crystal, symmetry, method, result
Ni3SnSe2S2, C2, r2SCAN, elastic constant (C11) 81.9 GPa; elastic constant (C12) 45.8 GPa; elastic constant (C13) 40.5 GPa; elastic constant (C22) 79.9 GPa; elastic constant (C23) 53.5 GPa; elastic constant (C33) 97.3 GPa
Ag₆TiCl₁₂, "R-3, No. 148", r2SCAN+rVV10, field gradient Vzz (Ag) 3.28 ×10²¹ V/m²; field gradient's asymmetry (Ag) 0.76; field gradient Vzz (Ti) -0.32 ×10²¹ V/m²; field gradient's asymmetry (Ti) 0.00; quadrupole coupling size (Ti) 1.90 MHz; highest NQR line (Ti) 0.408 MHz
Mg₈Zr, "I4/mmm, No. 139", r2SCAN, states at the Fermi level 0.55 per eV per atom
CsMgAuSe₂, "Cmme, No. 67", r2SCAN+rVV10 shifted to the HSE06 gap, refractive index at 589 nm (along a) 2.36; refractive index at 589 nm (along b) 2.34; refractive index at 589 nm (along c) 2.44
Cs5AuBi2, R-3m, r2SCAN+rVV10, field gradient Vzz (Bi) 31.2 ×10²¹ V/m²; field gradient's asymmetry (Bi) 0.00; quadrupole coupling size (Bi) 318 MHz; highest NQR line (Bi) 53.0 MHz
LiCu₂O₂, "Pnma, No. 62", r2SCAN, energy above hull 0.0 meV/atom; cohesive energy 4.11 eV/atom; density 5.51 g/cm³
Ba6In2NF, Fm-3m, r2SCAN+rVV10, wavelength (dip in reflectance) 420 nm; reflectance (dip in reflectance) 28 %
KBeScTe₃, "Cmcm, No. 63", r2SCAN+rVV10, calculated least direct gap 1.22 eV; calculated band gap with spin-orbit coupling 0.92 eV
Mg₁₄BiSb, "P-6m2, No. 187", r2SCAN, formation energy -0.05 eV per atom
RhBO₃, "R-3c, No. 167", HSE06, calculated band gap 3.14 eV
FeCoIr, I4mm, r2SCAN, site moments (Fe) 3.15 μB; site moments (Co) 2.10 μB; site moments (Ir) 0.80 μB
SrRuF₆, "P-1, No. 2", r2SCAN, site moments (Ru) 1.16 μB